Calculated properties

When neutral V_{Mg} (site 2 of 2) in rhombohedral Mg2IrInO6 [R3] (40-atom cell, from the pure elements) is calculated with vdW-DF-cx (remark: not the ground state; doubtful: it includes the strain energy of another functional's geometry), the formation energy E_f is 6.41 eV.

When a neutral Ni interstitial in Ni5Ge3 [P63/mcm] (32-atom cell, Ni-rich) is calculated with r2SCAN, the formation energy E_f is 0.01 eV.

When neutral V_{Mg} (next to 1 Bi, 1 In and 10 Mg) in hexagonal Mg14InBi [P-6m2] (48-atom cell, from the pure elements) is calculated with HSE06 (remark: doubtful: it includes the strain energy of another functional's geometry), the formation energy E_f is 0.51 eV.

We ran SG4 on a neutral Al-on-Sc antisite (site 2 of 2) in YSc4AlN6 [P2/m] (24-atom cell, from the pure elements) and found that its formation energy E_f is 2.25 eV.

When neutral Pb_{Ca} (site 1 of 2) in rhombohedral Ca2ZrPbO6 [R3] (40-atom cell, from the pure elements) is calculated with PET-OMAD-S (machine-learned potential), the formation energy E_f is 4.45 eV.

We ran SOGGA on neutral Zn_{i} in orthorhombic Y4Au3Zn [Pmm2] (32-atom cell, from the pure elements) (remark: doubtful: it includes the strain energy of another functional's geometry) and found that its formation energy E_f is 0.40 eV.

We ran r2SCAN+D3(BJ)+SOC on a neutral Sr vacancy (17-fold site) in Sr3Mg9Zn2 [Immm] (42-atom cell, from the pure elements) (remark: doubtful: it includes the strain energy of another functional's geometry) and found that its formation energy E_f is 1.77 eV.

We ran PBEsol on neutral V_{In} in tetragonal In2CuMnS4 [I-42m] (32-atom cell, from the pure elements) and found that its formation energy E_f is -0.46 eV.

When neutral Ta_{Ti} (site 1 of 2) in tetragonal Ti3Ta2NbRu6 [I4/mmm] (24-atom cell, from the pure elements) is calculated with PBEsol, the formation energy E_f is 1.12 eV.

We ran HSE06 on neutral Ge_{i} in trigonal Y2Zn6Ge3 [P31m] (33-atom cell, from the pure elements) (remark: doubtful: it includes the strain energy of another functional's geometry) and found that its formation energy E_f is 3.36 eV.

When neutral Cu_{i} in rhombohedral MgGa2HfO6 [R3] (40-atom cell, from the pure elements) is calculated with MS-PBEl (remark: doubtful: it includes the strain energy of another functional's geometry), the formation energy E_f is 5.67 eV.

We ran PBEsol on a neutral Co-on-Sb antisite (next to 1 Au, 1 Co and 2 Sb) in Co3AuSb12 [R-3] (32-atom cell, from the pure elements) and found that its formation energy E_f is 2.02 eV.

We ran PBEsol on a neutral Zn vacancy in RbKZnGe [Amm2] (32-atom cell, from the pure elements) and found that its formation energy E_f is 1.25 eV.

When a neutral Au interstitial in Sr2AuSb [P4/mmm] (32-atom cell, from the pure elements) is calculated with AM05 (remark: doubtful: it includes the strain energy of another functional's geometry), the formation energy E_f is 0.20 eV.

When neutral V_{P} (site 2 of 2) in monoclinic ordered InP0.5As0.5 [Cc] (32-atom cell, from the pure elements) is calculated with r2SCAN, the formation energy E_f is 2.84 eV.

We ran WC on neutral V_{Y} in hexagonal Y3NiZn2Al3 [P-62m] (27-atom cell, from the pure elements) (remark: doubtful: it includes the strain energy of another functional's geometry) and found that its formation energy E_f is 3.78 eV.

When neutral V_{Mo} in orthorhombic TaW6Mo [Cmmm] (32-atom cell, from the pure elements) is calculated with PBEsol, the formation energy E_f is 4.28 eV.

When neutral V_{Y} (site 2 of 2) in rhombohedral Y2Sc5InN8 [R3m] (48-atom cell, from the pure elements) is calculated with r2SCAN, the formation energy E_f is 9.02 eV.

When neutral B_{i} in cubic Cu6InO8Cl [Fm-3m] (32-atom cell, from the pure elements) is calculated with MACE-MPA-0 (machine-learned potential), the formation energy E_f is -3.20 eV.

We ran r2SCAN on a neutral N interstitial in Nb5B2As [Fmmm] (32-atom cell, from the pure elements) and found that its formation energy E_f is -0.33 eV.

When neutral V_{Cu} (site 1 of 5) in orthorhombic YHfCu10 [Pmmm] (24-atom cell, from the pure elements) is calculated with r2SCAN, the formation energy E_f is 0.94 eV.

When neutral V_{C} (site 6 of 8) in monoclinic W3Si5C8 [Pm] (64-atom cell, from the pure elements) is calculated with r2SCAN, the formation energy E_f is 2.36 eV.

When neutral V_{La} (6-fold site) in rhombohedral La8As3P3N [R-3m] (30-atom cell, from the pure elements) is calculated with PET-OMat-S (machine-learned potential), the formation energy E_f is 5.21 eV.

We ran rMS-RPBEl on a neutral Se-on-W antisite (next to 2 S and 4 Se) in W2Mo3S4Se6 [Cm] (30-atom cell, from the pure elements) (remark: doubtful: it includes the strain energy of another functional's geometry) and found that its formation energy E_f is 5.26 eV.

When a neutral O vacancy (site 4 of 5) in La3Ti4O12 [Amm2] (38-atom cell, from the pure elements) is calculated with r2SCAN, the formation energy E_f is 6.46 eV.

We ran r2SCAN+SOC on neutral Sn_{Mg} (site 1 of 2) in orthorhombic Mg2PbSnSe4 [Pmm2] (32-atom cell, from the pure elements) (remark: doubtful: it includes the strain energy of another functional's geometry) and found that its formation energy E_f is 2.11 eV.

We ran PBEsol on neutral V_{Pd} (site 2 of 5) in tetragonal Pd12Zn3Bi [P4/mmm] (32-atom cell, from the pure elements) and found that its formation energy E_f is 0.78 eV.

We ran HSE06+D3(BJ) on neutral V_{Se} (site 1 of 9) in trigonal HfPt4Se9Te [P3m1] (45-atom cell, from the pure elements) (remark: doubtful: it includes the strain energy of another functional's geometry) and found that its formation energy E_f is 2.55 eV.

When a neutral Ti-on-Zr antisite in ZrTi4Fe5 [P4/mmm] (40-atom cell, from the pure elements) is calculated with r2SCAN, the formation energy E_f is -0.63 eV.

We ran PBEsol on neutral Mo_{Se} (next to 2 Mo and 1 Pt) in a sheet of PtVMoSe6 (27-atom cell, from the pure elements) and found that its formation energy E_f is 3.72 eV.

We ran HSE06 on neutral N_{i} in tetragonal CaPt2O4 [P42/mmc] (28-atom cell, from the pure elements) (remark: doubtful: it includes the strain energy of another functional's geometry) and found that its formation energy E_f is 0.96 eV.

When a neutral Ca interstitial in Ba3Ca [Fm-3m] (32-atom cell, Ba-rich) is calculated with r2SCAN-L (remark: doubtful: it includes the strain energy of another functional's geometry), the formation energy E_f is 1.52 eV.